{"compound": "Pb2V3O18Se5", "space_group": "Pnma, orthorhombic", "method": "PBE+D3", "remark": "D3 may have made this false", "theoretical min. direct gap [eV]": 1.16}
{"compound": "hcp Cd", "method": "rev-vdW-DF2", "incompressibility [GPa]": 48, "observed": "bulk modulus 46.74 GPa (hexagonal close-packed)"}
{"compound": "zinc-blende InP", "space_group": "F-43m, cubic", "method": "GGA-PBE", "elastic stiffness coefficient c33 [GPa]": 86.8, "elastic stiffness coefficient c44 [GPa]": 41.4, "elastic stiffness coefficient c66 [GPa]": 41.4, "observed": "C44 45.6 GPa (298 K)"}
{"compound": "ZnMoO4", "space_group": "P-1", "method": "r²SCAN", "remark": "of the electrons alone, at long wavelengths", "RI": 1.88, "Δn": 0.0630}
{"compound": "In2Li2GeS6", "space_group": "Cc, monoclinic", "method": "r²SCAN", "ΔEf [eV/atom]": -0.93}
{"compound": "CsGdCdSe3", "space_group": "Cmcm", "method": "revPBE", "spin moment of gadolinium [μB]": 6.89}
{"compound": "AlB2-type MgB2", "space_group": "P6/mmm, hexagonal", "method": "r²SCAN+rVV10", "atomisation energy per atom [eV/atom]": 4.99, "observed": "cohesive energy 323.3 kcal/mol, or 4.673 eV per atom (derived from the formation enthalpy)"}
{"compound": "CoLuC2", "space_group": "Amm2, orthorhombic", "method": "OFR2", "ΔEf [eV/atom]": -0.44}